wurtzite CuCl (space group P6_3mc, #186)
functional: SevenNet-0 (machine-learned potential)
modulus of rigidity (Hill average): 11.60 GPa
VRH Young's modulus: 32.67 GPa
C11: 73.49 GPa
C12: 53.01 GPa
C13: 48.67 GPa
C33: 91.12 GPa
measured: CuCl (F-43m): shear modulus = 8.9 GPa, Young's modulus = 24.8 GPa

Cd2GeSiO6 (space group R3, #146)
functional: MACE-MPA-0 (machine-learned potential)
modulus of rigidity (Hill average): 54.58 GPa
VRH Young's modulus: 146.2 GPa
C11: 304.6 GPa
C12: 131.1 GPa
C13: 73.33 GPa
C33: 231.7 GPa

Fe2CoPd (space group P4/mmm, #123)
functional: EAM (force field)
modulus of rigidity (Hill average): 49.86 GPa
VRH Young's modulus: 135.3 GPa
C11: 186.3 GPa
C12: 142.6 GPa
C13: 142.1 GPa
C33: 190.5 GPa

AgPtAu2 (space group P-6m2, #187)
functional: EAM (force field)
modulus of rigidity (Hill average): 33.35 GPa
VRH Young's modulus: 93.12 GPa
C11: 206.7 GPa
C12: 139.8 GPa
C13: 108.7 GPa
C33: 219.0 GPa

cubic perovskite PbTiO3
functional: PBE
modulus of rigidity (Hill average): 91.90 GPa
VRH Young's modulus: 234.5 GPa
C11: 284.2 GPa
C12: 119.2 GPa
C44: 98.79 GPa
measured: C11 = 234 GPa (cubic paraelectric, 783 K), C44 = 62 GPa (cubic paraelectric, 783 K); PbTiO3 (P4mm): Young's modulus = 81 GPa (298 K)

KBiO2 (space group R-3m, #166)
functional: MACE-MPA-0 (machine-learned potential)
modulus of rigidity (Hill average): 34.23 GPa
VRH Young's modulus: 87.73 GPa
C11: 128.0 GPa
C12: 45.39 GPa
C13: 38.00 GPa
C33: 106.8 GPa

In2AlSbAs2 (space group Imm2), on the lattice of In2GaSbAs2
functional: PBEsol
modulus of rigidity (Hill average): 27.72 GPa
VRH Young's modulus: 71.41 GPa
isotropic Poisson ratio (VRH): 0.288
longitudinal wave velocity of the polycrystalline aggregate: 4.244 km s⁻¹
aggregate shear-wave velocity V_S: 2.316 km s⁻¹
Debye temperature (elastic): 252.4 K

Cu2ZrSb2 (space group P-3m1, #164)
functional: PET-OMAD-S (machine-learned potential)
modulus of rigidity (Hill average): 30.29 GPa
VRH Young's modulus: 79.11 GPa
C11: 161.6 GPa
C12: 80.58 GPa
C13: 39.24 GPa
C33: 62.86 GPa